Computed values

AlIn4N2As3 (space group R3m, No. 160) / DFT-PBEsol (remark: without LO-TO splitting) / highest optical phonon frequency at Γ: 514 cm^-1
ZnTiO3 (zinc metatitanate) (space group P-1, No. 2), +2% biaxial strain in the (001) plane / DFT (r2SCAN) / lowest q = 0 optical phonon frequency ν_opt (minus sign if imaginary): 68.97 cm^-1 / average electronic part of the relative permittivity: 3.727 / polarization-averaged long-wavelength refractive index: 1.931
HfZrPtTe6 (space group Cm) / r²SCAN+rVV10 / enthalpy of formation: -0.76 eV atom⁻¹
LiCuHgSnS4 (space group I-4) / DFT (r2SCAN) / electron effective mass: 0.15 m_e
SnTi2 (space group P63/mmc, No. 194), at 4 GPa / DFT-PBEsol / lowest q = 0 optical phonon frequency ν_opt (minus sign if imaginary): 66.03 cm^-1
Zn2Cs2AsP (space group C2/m, No. 12) / DFT-PBEsol (remark: doubtful) / electron effective mass: 0.33 m_e
IrPtO4 (space group Cmmm) / vdW-DF / DOS within ~0.4 eV of EF: 0.608 states/eV per atom
GaAlCo4Fe2C2 (space group I4/mmm, No. 139) / MACE-MPA-0 (machine-learned potential) / Hill-averaged shear modulus GH: 100.3 GPa / Young's modulus (Voigt–Reuss–Hill average): 258.6 GPa / highest phonon frequency at q = 0 for the cell used in the calculation: 610.7 cm^-1 / ν_VRH: 0.289 / polycrystalline P-wave velocity: 6.754 km/s / polycrystalline transverse sound velocity: 3.682 km/s
ZnPb3SeTe3 (space group Pm, No. 6), on the lattice of Hg3ZnSeTe3 / DFT (r2SCAN) / DOS within ~0.2 eV of EF: 0.124 states/eV per atom
Pt2BaP4 (space group Immm, No. 71) / DFT (r2SCAN) / atomic volume: 19.9 Å³ per atom
PdCaF6 (space group Fm-3m, No. 225) / r²SCAN+D3(BJ) / lowest q = 0 optical phonon frequency ν_opt (minus sign if imaginary): -56.75 cm^-1 / average electronic part of the relative permittivity: 2.256 / polarization-averaged long-wavelength refractive index: 1.502 / double refraction (ne − no): 0.000
Ba2TlTaO6 (space group Fm-3m), -1.6% uniaxial strain along [001] / DFT-PBEsol / lowest q = 0 optical phonon frequency ν_opt (minus sign if imaginary): -119.8 cm^-1
Cu3VY2 (space group R-3m, No. 166) / DFT-PBEsol / B0: 88 GPa
InAgCuCa (space group F-43m, No. 216) / hybrid DFT (HSE06) (remark: without LO-TO splitting) / highest optical phonon frequency at Γ: 206 cm^-1
Zr4LiCu (space group Cmmm) / hybrid DFT (HSE06) / calculated band gap: 0.00 eV
LaSeCl (space group Pmmn) / r²SCAN+D3(BJ) / calculated band gap: 2.72 eV